First-principles data

Task: estimate the WC result for the point defect V(Nb)[0] in intermetallic TiNbRu₄Al₂ in P4/mmm, tetragonal (32-atom cell).
Answer: N(E) within ~0.4 eV of E_F 0.739 states/eV per atom

Q: What does LDA (VWN) give for SnMoSe4 in P21/m?
A: The N(E) within ~0.4 eV of E_F is 0.382 states/eV per atom.

Q: What does PBE+rVV10L give for the point defect V(Ta)[0] in TiTaNbC₃ (titanium tantalum niobium carbide) in P3m1, trigonal (24-atom cell)?
A: The N(E) within ~0.4 eV of E_F is 0.285 states/eV per atom.

Q: What does PBE give for Si₃C in P3m1, trigonal?
A: The N(E) within ~0.4 eV of E_F is 0.200 states/eV per atom.

Q: What does PBE give for TiSnS₄ (titanium tin sulfide) in C2/m, monoclinic?
A: The N(E) within ~0.4 eV of E_F is 0.210 states/eV per atom.

Task: estimate the PBEsol result for W substituting for Nb in TaNbCN in R3m (1 in 7).
Answer: N(E) within ~0.4 eV of E_F 0.300 states/eV per atom

Q: What does PBE give for Al substituting for Si (site 1 of 2) in BaSrSi4 in P2/m (1 in 16)?
A: The N(E) within ~0.4 eV of E_F is 0.333 states/eV per atom.

Task: estimate the PBEsol result for Si₃CGe₂ in Imm2, orthorhombic (under +1.6% of biaxial strain in the (001) plane (on the ordered crystal's own axes)).
Answer: N(E) within ~0.4 eV of E_F 0.093 states/eV per atom

Task: estimate the LDA result for the point defect V(As)[0] in trisilver arsenide in P6₃cm, hexagonal (24-atom cell).
Answer: N(E) within ~0.4 eV of E_F 0.263 states/eV per atom

Q: What does PBE+D4 give for rock-salt indium mononitride (remark: doubtful)?
A: The N(E) within ~0.4 eV of E_F is 0.044 states/eV per atom.

Task: estimate the PBEsol result for Zr substituting for Nb (site 2 of 3) in NbSiC2 in P3m1 (1 in 9).
Answer: N(E) within ~0.4 eV of E_F 0.350 states/eV per atom

Q: What does r2SCAN+D3(BJ)-ATM give for ScCuSi in P31m?
A: The N(E) within ~0.4 eV of E_F is 0.210 states/eV per atom.

Task: estimate the PBEsol result for the point defect V(Fe)[0] in lithium nitridoferrate(III) in C2/c, monoclinic (24-atom cell).
Answer: N(E) within ~0.4 eV of E_F 0.336 states/eV per atom, near-E_F spin polarization 8.90 %, total spin moment m_s of the cell 5.513 μB and maximum local spin moment 1.377 μB

Q: What does r2SCAN give for Mn2P in P-62m?
A: The N(E) within ~0.4 eV of E_F is 0.583 states/eV per atom, the near-E_F spin polarization is -61.09 % and the maximum local spin moment is 3.078 μB.
Experimentally, it has an ordered moment of 1.68 μB (hexagonal, for Mn, 4.2 K, Mn II site).

Task: estimate the PBEsol result for the point defect Sn(Al) in intermetallic Pt₃Al in I4/mcm, tetragonal (1 in 8) (remark: doubtful: the average over energy may be far from the value at the Fermi level itself, and can even change the other way).
Answer: N(E) within ~0.4 eV of E_F 0.526 states/eV per atom

Task: estimate the PBE result for the point defect Al(Ge) (next to 3 Ir and 6 Pd) in IrPdGe (iridium palladium germanide) in P31m, trigonal (1 in 9).
Answer: N(E) within ~0.4 eV of E_F 0.694 states/eV per atom

Task: estimate the PBEsol result for Al substituting for Si (site 1 of 3) in GeSi7 in R3 (under -1.5% of biaxial strain in the (0001) plane ({111} on the underlying cubic axes), 1 in 28).
Answer: N(E) within ~0.4 eV of E_F 0.148 states/eV per atom

Q: What does PBEsol give for hcp zinc metal?
A: The N(E) within ~0.4 eV of E_F is 0.184 states/eV per atom.

Q: What does LDA give for the point defect V(Zn)[0] (site 2 of 3) in intermetallic CdZn₅ in P-6m2, hexagonal (24-atom cell)?
A: The N(E) within ~0.4 eV of E_F is 0.263 states/eV per atom.

Q: What does PBEsol give for the point defect Te(Se)[0] in ordered Ta₀.₅Nb₀.₅SeTe in P-6m2, hexagonal (24-atom cell) (remark: doubtful)?
A: The N(E) within ~0.4 eV of E_F is 0.749 states/eV per atom.

Q: What does PBE give for Nb₃S₂O₂ in Pm, monoclinic?
A: The N(E) within ~0.4 eV of E_F is 0.413 states/eV per atom.

Q: What does PBEsol give for the point defect Zr(Ta) in Ta₂NbCN₂ in Amm2, orthorhombic (8.33% Zr)?
A: The N(E) within ~0.4 eV of E_F is 0.266 states/eV per atom.

Q: What does PBE give for rock-salt TiN in Fm-3m?
A: The N(E) within ~0.4 eV of E_F is 0.399 states/eV per atom.

Q: What does r2SCAN give for the point defect Si(Co) in copper cobalt sulfide in Fd-3m, cubic (25% Si)?
A: The N(E) within ~0.4 eV of E_F is 0.408 states/eV per atom.